CaCo2BP in I4mm, Pd substituting for Co, 1 in 10
functional: hybrid DFT (HSE06)
ΔE_sub: 0.06 eV

Ba3GeO5 in P-43m, cubic, Cs_Ba defect, substitution level 1/12
functional: PET-OMat-S (machine-learned potential)
ΔE_sub: 3.30 eV

Hf4Pt3Au in Pm, monoclinic, Ni_Au defect, substitution level 1/4
functional: AM05
remark: doubtful: it includes the strain energy of another functional's geometry
ΔE_sub: 0.01 eV

HfTaNb2S8, Se_S defect (next to 2 Nb and 1 Ta) in a sheet, substitution level 1/24
functional: SevenNet-l3i5 (machine-learned potential)
ΔE_sub: 0.27 eV

Ti4WRu3 in P4/mmm, tetragonal, Zr_Ti defect (8-fold site), substitution level 1/16
functional: PET-OMat-S (machine-learned potential)
ΔE_sub: 0.45 eV

B20 RuSi, Br_Si defect, substitution level 1/16
functional: DFT (LDA)
remark: doubtful: it includes the strain energy of another functional's geometry
ΔE_sub: 4.35 eV

Zr2ZnN in R-3m, rhombohedral, Hf_Zr defect, substitution level 1/14
functional: r²SCAN-L
remark: doubtful: it includes the strain energy of another functional's geometry
ΔE_sub: -0.01 eV

ZrSnS2Se2 in P-3m1, trigonal, Sb_Sn defect, substitution level 1/4
functional: rVV10
ΔE_sub: 0.91 eV

Mg4YPt2 in P42/mnm, tetragonal, In_Mg defect, substitution level 1/32
functional: r²SCAN+SOC
remark: doubtful: it includes the strain energy of another functional's geometry
ΔE_sub: -0.21 eV

Mn2Co3Ge in P-3m1, trigonal, Al_Ge defect, substitution level 1/6
functional: hybrid DFT (HSE06)
remark: doubtful: it includes the strain energy of another functional's geometry
ΔE_sub: 0.10 eV

HfAsO4F in C2/m, Se substituting for O (site 1 of 3), 1 in 16
functional: DFT (r2SCAN)
ΔE_sub: 3.33 eV

PdGeSe3 in C2/m, monoclinic, Si_Ge defect, substitution level 1/6
functional: PET-OMat-S (machine-learned potential)
remark: doubtful: it includes the strain energy of another functional's geometry
ΔE_sub: -0.48 eV